First-principles data

hexagonal Cs2Zn3N2Se (space group P6/mmm) / SevenNet-l3i5 (machine-learned potential) / wavenumber of the lowest-lying optical phonon at the Brillouin zone centre (negative if imaginary): -152.2 1/cm